{"compound": "V_Ga + 3 H near the Al2O3/GaN(0001) interface", "system": "0.8 Å from the Al2O3/Ga-face GaN(0001) interface (interface 1), on the GaN side", "method": "TASK", "remark": "one site in one model; one charge is only metastable; the defect moves or rebonds away from this site; includes a wider rearrangement of the stack; an unsure charge correction; its depth differs with its charge; the same calculation in HSE06 missed its lab check", "Fermi level position above the GaN VBM where the stable charge state changes between +6 and +5 [eV]": -0.13, "Fermi level position above the GaN VBM where the stable charge state changes between +5 and 0 [eV]": -0.11}
{"compound": "an N vacancy near the interface of Si3N4 on the polar faces of GaN", "system": "1.4 Å into the GaN from interface 1, the Ga face, (0001), of GaN against Si3N4", "method": "HSE06", "remark": "one site in one model; a lower state of another sort isn't counted; this method missed its lab check", "Fermi level position above the GaN VBM where the stable charge state changes between 0 and -1 [eV]": 3.20}